Simulation summary

a free-standing (101) film of 8 cation layers cut from polar orthorhombic (Pca21) ZrO2, polar axis c, 1×2 cell, with 3 × (OH⁻ added on the positive face and H⁺ added on the negative face) per 74 Å² cell / r2SCAN+rVV10 (remark: not checked against measurements; sensitive to the arrangement of H; the k-mesh can miss a band edge) / ionization potential E_vac − E_VBM at the positively polarized surface: 6.25 eV / ionization potential of the negatively polarized surface: 5.33 eV / Eea (positively polarised face): 2.70 eV / depth of the conduction band minimum below the vacuum level of the negative polar face: 1.78 eV / computed electronic band gap (counting any surface states): 3.55 eV
Rh (Fm-3m, cubic), isolated 3.08 nm thick (111) slab, 14 monolayers / PBEsol + non-self-consistent spin-orbit coupling on rescaled r2SCAN geometries (remark: functionals differ widely on its moments) / electronic density of states at the Fermi energy, N(EF): 1.35 states/(eV atom)
reaction HF + Sn(OH)3(NHSn(OH)3) → Sn(OH)3(NH2) + SnF(OH)3 in aqueous solution, non-ionized species at 1 mol·L⁻¹ in pure water, solvent not modeled explicitly / r2SCAN-D4/SMD//B3LYP-D4 (remark: checked against only a few measurements; the continuum hydrates HF too weakly) / change in Gibbs energy on reaction at 25 °C: -49.4 kJ/mol
H2O2 + In(OH)2(OGa(OH)2(H2O))(H2O) → In(OH)2(OOH)(H2O) + Ga(OH)3(H2O) in aqueous solution, non-ionized species at 1 mol·L⁻¹ in pure water, solvent not modeled explicitly / ωB97M-V/C-PCM//B3LYP-D4 (remark: checked against only a few measurements) / change in Gibbs energy on reaction at 25 °C: 55.3 kJ/mol